Simulation summary

compound; space group; case; method; remark; result
orthorhombic B4Ti3; Immm, no. 71; -; RPBE//rev-vdW-DF2; not checked against measurements; formation energy -0.92 eV/atom
monoclinic gallium oxide; -; point defect N_O, threefold (two tetrahedral Ga neighbors) O site, neutral, 1 unpaired electron, averaged over directions; PBEsol (partly with r²SCAN force constants) + T-matrix and Boltzmann transport; "the same calculation in r2SCAN missed its lab check; leaves out scattering by the defect's spin or reorientation"; "lattice thermal conductivity at 300 K (1e17 defects/cm³) 17.0 W/(m K); lattice thermal conductivity at 300 K (1e18 defects/cm³) 17.0 W/(m K); lattice thermal conductivity at 300 K (1e19 defects/cm³) 16.9 W/(m K); lattice thermal conductivity at 300 K (1e20 defects/cm³) 16.5 W/(m K); lattice thermal conductivity at 300 K (1e21 defects/cm³) 14.2 W/(m K)"
H-covered AlN(0001)-2×2 with N adatoms; -; reaction H* + H* → H2(g) (recombinative desorption) at an adatom and the nearest rest atom (N-H and Al-H), 1.00 nm² cell; rev-vdW-DF2//r²SCAN+rVV10; r2SCAN+rVV10 missed its lab check on barriers; "activation barrier 2.80 eV; reverse barrier (from the adsorbed products) 0.17 eV"
gaseous InHF2⁻; -; doublet, anion of: difluorohydridoindium; ωB97X-D3(BJ); -; "Hirshfeld charge on the In atom 0.15 e; Hirshfeld charge on the H atom -0.20 e; Hirshfeld charge on each F atom -0.47 e; Hirshfeld spin population on the In atom 0.76; Hirshfeld spin population on the H atom 0.14; Hirshfeld spin population on each F atom 0.05"
cubic tantalum; Im-3m, no. 229; in uniaxial strain normal to (100), lateral lattice held; RPBE; -; true tensile stress (at 18% tensile strain) 26.0 GPa
strontium-doped HfO2, monoclinic P21/c polymorph, 6.25% cation-site substitution, 3.12% of O sites vacant as compensation; -; stress-free, one quasi-random Hf30Sr2O62 cell; HSE; not checked against measurements; mean optical permittivity 4.16
amorphous Al2O3 with 7.2 OH per nm², carrying the product of Mo(cht)(CO)3 → Mo(cht)(CO)2* + CO; -; reaction Mo(cht)(CO)2* + H2 → Mo(cht)(CO)2(H2) (which leaves the surface), 1.11 nm² cell; optB88-vdW//r²SCAN+rVV10; "not checked against measurements; one patch of a glass that a learned potential made; the slab has a lower form"; "activation barrier (from the adsorbed state) 0.86 eV; transition-state energy (relative to the separated reactants) 0.69 eV; reaction energy (from the separated reactants to the adsorbed products) 0.36 eV; reaction energy (from the separated reactants to the separated products) 1.53 eV; desorption energy of the gaseous product 1.17 eV"
wet-etch step in which aqueous H2PO4⁻ breaks the Si-O bond of the SiO2 cluster model Si(OSiH3)3-OH; -; 3 further explicit waters, etchant at 1 mol/L, associative path; PBE0-D3(BJ)/SMD//B3LYP-D4; "this method missed its lab check; the change with temperature is unreliable"; "log10 of the Eyring rate per bond in s⁻¹ (80 °C, 1 mol/L of etchant) 3.5; log10 of the Eyring rate per bond in s⁻¹ (160 °C, 1 mol/L of etchant) 3.3"
gaseous Au(NH3); -; name: amminegold; CCSD(T)//ωB97X-D3(BJ); not checked against measurements; "vertical ionization energy 7.07 eV; adiabatic ionization energy 6.79 eV; vertical electron affinity 0.85 eV; adiabatic electron affinity (the anion is in loosely held pieces) 2.05 eV; anion vertical detachment energy (the anion is in loosely held pieces) 2.54 eV"
indium arsenide; -; point defect Nb_In; HSE; "a charge may not be stable; this method missed its lab check"; highest stable charge 2 e
clean W(110) vs. a-Si3N4, σ(NH2) = 4.3 nm⁻², σ(NH) = 4.3 nm⁻²; -; initial uptake of tetrakis(ethylmethylamido)hafnium with no inhibitor, precursor at 10 Pa; transition-state theory on rev-vdW-DF2//r²SCAN+rVV10 (no better than guessing on published processes); "this method missed its lab check on sticking probabilities; first steps on ideal surfaces, not a film's selectivity; one patch of a glass that a learned potential made; the slab has a lower form; this approach missed its lab check on selectivity; uptake on W(110) may be too high"; "log10 of the uptake rate on W(110) over that on Si3N4 (150 °C) 2.2; log10 of the uptake rate on W(110) over that on Si3N4 (250 °C) 3.5; log10 of the uptake rate on W(110) over that on Si3N4 (350 °C) 4.3"
Pca2₁ ZrO2 with 6.25% Al on cation sites, compensated by vacancies on 1.56% of O sites; -; (001) film at -2% biaxial strain, one quasi-random Zr30Al2O63 cell, uniform polarization reversal with oxygen crossing the cation planes, through Pbcm; r²SCAN; not checked against measurements; "switching barrier 126.1 meV per formula unit; energy of the reversed state relative to the start, with the dopants left in place 20.0 meV per formula unit; spontaneous polarization (half the charge switched along c) 67.4 μC/cm²"
a-InGaZnO4 (6.9 OH/nm²); -; "N atom (in C6H18N3Ti; bonded to 2 C and Ti; one of 2 alike) of the adsorbed product of the step O-H* + Ti(NMe2)4 → O-Ti(NMe2)3* + HNMe2, coverage 0.86 per nm²"; PBEsol ΔSCF on r²SCAN+rVV10 geometries; "its lab check passed, but had no case like this; one small patch, and a learned potential made the glass; the surface is metastable, as it has a lower form; the product may have lower forms"; core-level N 1s binding energy (from the vacuum level of the adsorbate-free surface, calibrated to one measured line) 402.26 eV
amorphous Ga-Zn oxide (Ga:Zn = 1:1); -; "O atom (bonded to 2 Ga and 1 Zn; 3.58 Å from the defect) at an O vacancy (charge 0; the missing O was bonded to 2 Ga and 1 Zn; nearest metals Ga at 1.4 Å, Zn at 1.8 Å, Ga at 2.1 Å, Ga at 3.3 Å and Zn at 3.3 Å)"; r²SCAN; "such values missed their lab check; a learned potential made the glass"; "quadrupole coupling C_Q of ¹⁷O 5.91 MHz; field-gradient asymmetry η 0.36"
solution-phase equilibrium C2H8N2 + [Zn(C2H8N2)(H2O)4]²⁺ ⇌ [Zn(C2H8N2)2(H2O)2]²⁺ + 2 H2O (solvent: water); -; ligand, in any protonation state: ethylenediamine; LC-ωPBE-D3(BJ)/SMD//B3LYP-D4 with no outer waters; "the same calculation in ωB97M-V/SMD missed its lab check; the method's mean absolute error on like measurements is 8.8 log units"; log10 of the binding constant at 25 °C 12.2
SiC; P63mc; cleavage through a sheet of interstitial H in the (0001) plane, 4H polytype, 12.2 H per nm² or 1 per primitive cell of the plane, neutral cell, cut between atomic planes 1.89 Å apart, with Si outermost on one side and C on the other; r²SCAN+rVV10 on r²SCAN geometries; "not checked against measurements; may depend on the slab's thickness; the guests by themselves already part the crystal"; change in the rigid work of separation per H atom (from the pure crystal's) -3.87 eV
CH3C(C)O + O → CH2C(C)O + OH reaction with all species adsorbed on Mo(321); -; -; RPBE//rev-vdW-DF2; not checked against measurements; reaction energy (each species adsorbed separately) 0.71 eV
amorphous ternary oxide containing indium and zinc in a mole ratio of 2 to 1; -; "In atom (bonded to 5 O; 3.75 Å from the defect) at interstitial H (charge -1; as H on metal; nearest metals Zn at 1.7 Å, In at 1.8 Å, Zn at 3.0 Å, In at 3.2 Å and In at 3.3 Å)"; r²SCAN; "not checked against measurements; a learned potential made the glass; usually not the lowest form at this charge; without the cell's charged background, about 0.2 eV higher per unit of positive charge; with the core hole its sign may differ"; "initial-state In 1s binding-energy shift (relative to its element's mean in the defect-free film) -0.10 eV; initial-state In 1s binding-energy shift (relative to the same atom without the defect) 0.02 eV"
SiBr4 adsorbate on a clean TiN(100) substrate; -; coverage 0.86 per nm², reacted: split into SiBr3 (on Ti) and Br (on Ti), 1 Br-Si bond opened; r²SCAN+rVV10; "this method missed its lab check; other products may be lower"; reactive adsorption energy from the gas (negative if exothermic) -3.15 eV
lone vanadium adatom on suspended monolayer 1H-WS2 with a tungsten monovacancy; -; where it lands; r²SCAN+rVV10; this method missed its lab check; distance from the sheet's mid-plane 2.13 Å
gas-phase dissociation Ge(OH)(dmamp)⁻ (rearranged) → Ge(dmamp) + OH⁻; -; dmamp: 1-dimethylamino-2-methyl-2-propoxo; ωB97M-V//ωB97X-D3(BJ); "not checked against measurements; the ion is at best metastable; a dipole-bound anion wouldn't show in this basis"; dissociation energy at 0 K 2.42 eV
Ni(CH2CHCH2)(CH2CHCH) adsorbed on Ni/Si-terminated NiSi(111); -; -; optB88-vdW//rev-vdW-DF2; the same calculation in rev-vdW-DF2 missed its lab check; formation energy (against Ni(s), CH4(g) and H2(g)) 3.95 eV
amorphous ternary oxide containing indium and zinc in a mole ratio of 1 to 1; -; 36 Zn atoms, defect-free, quenched sample 3; r²SCAN; "not checked against measurements; a learned potential made the glass"; "mean initial-state Zn 1s binding-energy shift (of the 26 bonded to 4 O, relative to the mean of all) 0.06 eV; mean initial-state Zn 1s binding-energy shift (of the 10 bonded to 5 O, relative to the mean of all) -0.16 eV"
silicon atom adsorbed on the (111) surface of rhodium; -; 1.8 Si atoms/nm², most stable site; r²SCAN+rVV10 on rescaled rev-vdW-DF2 geometries; "the same calculation in rev-vdW-DF2 missed its lab check on pure metals; the slab may have a lower magnetic state"; adsorption energy (Si taken from solid Si, negative if exothermic) -1.32 eV